Calculated properties

Task: estimate the r²SCAN+D3(BJ) result for a (110)-oriented surface of anatase IrO₂ [I4₁/amd, tetragonal] (film 8.2 angstroms in thickness).
Answer: surface energy 2.0 J/m2

Q: What does SevenNet-0 (machine-learned potential) give for a (111)-oriented surface of γ′-Co₃Ta (film 8.3 angstroms in thickness)?
A: The surface energy is 2.0 J/m2.

Task: estimate the r²SCAN+D3(BJ) result for a (010)-oriented surface of Ge₂Si₂WZr [Amm2, orthorhombic] (film 4.8 angstroms in thickness) (remark: doubtful: it includes the strain energy of another functional's geometry).
Answer: surface energy 1.6 J/m2

Task: estimate the MACE-MPA-0 (machine-learned potential) result for the (11-20) surface of ZrNbN2 [P-6m2] (6.1 Å film).
Answer: surface energy 2.1 J/m2

Q: What does PBE give for a (112̄0)-oriented surface of AlMgO₄Sc [R3m, rhombohedral] (film 8.2 angstroms in thickness)?
A: The surface energy is 1.2 J/m2.

Q: What does MACE-MPA-0 (machine-learned potential) give for a (100)-oriented surface of B₂CLuNi₂ [I4/mmm, tetragonal] (film 5.2 angstroms in thickness)?
A: The surface energy is 2.1 J/m2.

Q: What does r2SCAN give for a (110)-oriented surface of B2 HfRu (film 6.8 angstroms in thickness) (remark: doubtful: it includes the strain energy of another functional's geometry)?
A: The surface energy is 2.5 J/m2.

Q: What does PET-OMat-S (machine-learned potential) give for a (110)-oriented surface of Fe₂PdPt [Pmmm, orthorhombic] (film 4.3 angstroms in thickness)?
A: The surface energy is 1.6 J/m2.

Task: estimate the LDA result for a (001)-oriented surface of monoclinic O₄WZn (film 7.4 angstroms in thickness) (remark: doubtful: it includes the strain energy of another functional's geometry).
Answer: surface energy 1.6 J/m2

Q: What does r2SCAN give for a (010)-oriented surface of C₃CaCd₂N₆ [C2/m, monoclinic] (film 5.3 angstroms in thickness)?
A: The surface energy is 0.6 J/m2.

Task: estimate the PET-OMat-S (machine-learned potential) result for a (101̄0)-oriented surface of CSi [P6₃/mmc, hexagonal] (film 4.9 angstroms in thickness).
Answer: surface energy 2.4 J/m2
In the lab, CSi (phase not stated) shows a mean surface energy of 2.8 J/m² (ceramic).

Task: estimate the Stillinger-Weber (force field) result for the (110) surface of zinc-blende GaN [F-43m] (11.3 Å film).
Answer: surface energy 2.4 J/m2

Q: What does PBEsol give for a (112̄0)-oriented surface of IrRu [P6̄m2, hexagonal] (film 5.4 angstroms in thickness)?
A: The surface energy is 3.7 J/m2.

Task: estimate the PBE result for the (11-20) surface of Ti2OS2 [P-6m2] (10.0 Å film) (remark: doubtful: it includes the strain energy of another functional's geometry).
Answer: surface energy 0.8 J/m2

Q: What does PBEsol give for the (10-10) surface of Ga5AlN6 [P31m] (9.5 Å film)?
A: The surface energy is 1.9 J/m2.

Q: What does LDA give for a (112̄0)-oriented surface of ordered GaP₀.₄As₀.₆ [R3m, rhombohedral] (film 4.0 angstroms in thickness) (remark: doubtful: it includes the strain energy of another functional's geometry)?
A: The surface energy is 0.7 J/m2.